Simulation summary

At the transition-state theory on rev-vdW-DF2//r2SCAN+rVV10 level, the etch step (*O)SiF3 + H2O(g) → *OH + SiF3(OH)(g) (H2O breaking the last Si-O back bond; once the site has reacted with 3 HF) on bare α-quartz SiO2(0001), closed by siloxane bridges (1.44 nm² cell) (remark: r2SCAN+rVV10 missed its lab check on barriers) shows a decadic logarithm of the barrier-crossing frequency per vacant site in s⁻¹ from the gas at 1 Torr and 25 °C of -8.8, a decadic logarithm of the barrier-crossing frequency per vacant site in s⁻¹ from the gas at 1 Torr and 250 °C of -4.2, a decadic logarithm of the barrier-crossing frequency per vacant site in s⁻¹ from the gas at 1 Torr and 600 °C of -1.7, a log10(k/s⁻¹) for barrier crossing from the adsorbed state at 25 °C of -7.3, a log10(k/s⁻¹) for barrier crossing from the adsorbed state at 250 °C of 1.0 and a log10(k/s⁻¹) for barrier crossing from the adsorbed state at 600 °C of 5.4.